First-principles data

At the r²SCAN level, Tl2YSbS4 (P2/c) shows an effective hole mass mh* along the direction of largest mass of 0.54 mₑ, a m*_DOS,h of 0.42 mₑ, an energy separation between the highest and second-highest valence bands at the VBM k-point of 0.63 eV, a minimum energy spacing between the highest and second-highest valence bands near the band edge of 0.49 eV and a heaviest directional mass among electrons and holes of 0.69 mₑ.
At the r2SCAN+rVV10 level, Cd2As3I (C2/c) shows an effective hole mass mh* along the direction of largest mass of 1.04 mₑ, an energy separation between the highest and second-highest valence bands at the VBM k-point of 0.67 eV, a closest approach in energy of the next band to the lowest conduction band in the vicinity of the CBM of 0.85 eV, a minimum energy spacing between the highest and second-highest valence bands near the band edge of 0.44 eV and a heavier-carrier mean m* of 0.66 mₑ.
At the r2SCAN+rVV10 level, KCdAs (P4/nmm) shows an effective hole mass mh* along the direction of largest mass of 43.41 mₑ, an energy separation between the highest and second-highest valence bands at the VBM k-point of 0.00 eV, a closest approach in energy of the next band to the lowest conduction band in the vicinity of the CBM of 0.26 eV, a minimum energy spacing between the highest and second-highest valence bands near the band edge of 0.00 eV, an energy of the lowest opposite-spin conduction state above the conduction band minimum of 0.00 eV and an energy separation between the VBM and the opposite-spin valence band edge of 0.00 eV.
According to r²SCAN, rock-salt CrN (Fm-3m) has an effective hole mass mh* along the direction of largest mass of 1.04 mₑ, an energy separation between the highest and second-highest valence bands at the VBM k-point of 0.09 eV, a closest approach in energy of the next band to the lowest conduction band in the vicinity of the CBM of 0.00 eV and a minimum energy spacing between the highest and second-highest valence bands near the band edge of 0.00 eV.